First-principles data

Q: What does r2SCAN give for tetragonal Sr2Pt4CuAs3 in P-4m2?
A: The volume is 19.4 Å³/atom.

Q: What does r2SCAN give for monoclinic V4Mn2Ga3C3 in C2/c?
A: The site moments (Mn) is 2.72 μB.

Task: estimate the r2SCAN result for cubic K3Ag in Fm-3m.
Answer: calculated band gap 0.00 eV

Q: What does r2SCAN give for cubic ScMgNi2 in Fm-3m?
A: The interband ε2 (3 eV) is 11 and the interband ε2 (5 eV) is 7.8.

Task: estimate the r²SCAN+U result for CaIrO3-type NaCoF3.
Answer: electron mass (along a) 26 m_e

Q: What does r²SCAN+U give for monoclinic Pb2Ni(PO4)2 in P21/c?
A: The bulk modulus is 70 GPa.

Q: What does r2SCAN give for tetragonal Ti2MnPt2CuAl2 in P-4m2?
A: The nearest neighbours (Cu–Al) is 2.64 Å, the nearest neighbours (Pt–Al) is 2.64 Å, the nearest neighbours (Ti–Pt) is 2.65 Å and the nearest neighbours (Ti–Mn) is 2.67 Å.

Q: What does r²SCAN+rVV10 give for triclinic C17H14O3S in P-1?
A: The mean Bader charge (C) is -0.01 e, the mean Bader charge (H) is 0.07 e, the mean Bader charge (O) is -1.33 e and the mean Bader charge (S) is 3.20 e.